First-principles data

tetragonal cesium monouranate in I4/mmm, electrons | HSE06 with spin–orbit coupling | Seebeck coefficient (1e+18 cm⁻³ doping, 900 K): -741 uV/K | Seebeck coefficient (1e+19 cm⁻³ doping, 900 K): -542 uV/K | Seebeck coefficient (1e+20 cm⁻³ doping, 900 K): -346 uV/K | Seebeck coefficient (1e+21 cm⁻³ doping, 900 K): -165 uV/K
Sr2(CN2)Cl2 in C2/m, electrons | HSE06 with spin–orbit coupling | Seebeck coefficient (1e+18 cm⁻³ doping, 900 K): -552 uV/K | Seebeck coefficient (1e+19 cm⁻³ doping, 900 K): -355 uV/K | Seebeck coefficient (1e+20 cm⁻³ doping, 900 K): -176 uV/K | Seebeck coefficient (1e+21 cm⁻³ doping, 900 K): -90 uV/K
monoclinic CaBeB2O5 in P21/c, electrons | HSE06 with spin–orbit coupling | Seebeck coefficient (1e+18 cm⁻³ doping, 900 K): -624 uV/K | Seebeck coefficient (1e+19 cm⁻³ doping, 900 K): -426 uV/K | Seebeck coefficient (1e+20 cm⁻³ doping, 900 K): -239 uV/K | Seebeck coefficient (1e+21 cm⁻³ doping, 900 K): -104 uV/K
monoclinic Na2UTe2O10 in C2/m, holes | HSE06 with spin–orbit coupling (remark: The holes are so heavy that they may hop rather than move in bands, which the calculation assumes) | Seebeck coefficient (1e+18 cm⁻³ doping, 900 K): 881 uV/K | Seebeck coefficient (1e+19 cm⁻³ doping, 900 K): 683 uV/K | Seebeck coefficient (1e+20 cm⁻³ doping, 900 K): 485 uV/K | Seebeck coefficient (1e+21 cm⁻³ doping, 900 K): 286 uV/K
orthorhombic Ge4Se3S in Pmn21, holes | HSE06 with spin–orbit coupling | Seebeck coefficient (1e+18 cm⁻³ doping, 900 K): 662 uV/K | Seebeck coefficient (1e+19 cm⁻³ doping, 900 K): 492 uV/K | Seebeck coefficient (1e+20 cm⁻³ doping, 900 K): 298 uV/K | Seebeck coefficient (1e+21 cm⁻³ doping, 900 K): 132 uV/K
tetragonal CaSn2S3 in I4/mmm, holes | HSE06 with spin–orbit coupling | Seebeck coefficient (1e+18 cm⁻³ doping, 900 K): 122 uV/K | Seebeck coefficient (1e+19 cm⁻³ doping, 900 K): 282 uV/K | Seebeck coefficient (1e+20 cm⁻³ doping, 900 K): 164 uV/K
ZnBe2Se3 in Cc, holes | HSE06 with spin–orbit coupling | Seebeck coefficient (1e+18 cm⁻³ doping, 900 K): 662 uV/K | Seebeck coefficient (1e+19 cm⁻³ doping, 900 K): 464 uV/K | Seebeck coefficient (1e+20 cm⁻³ doping, 900 K): 273 uV/K | Seebeck coefficient (1e+21 cm⁻³ doping, 900 K): 119 uV/K
orthorhombic CuScZrSe4 in Imma, electrons | HSE06 with spin–orbit coupling | Seebeck coefficient (1e+18 cm⁻³ doping, 900 K): -48 uV/K | Seebeck coefficient (1e+19 cm⁻³ doping, 900 K): -194 uV/K | Seebeck coefficient (1e+20 cm⁻³ doping, 900 K): -153 uV/K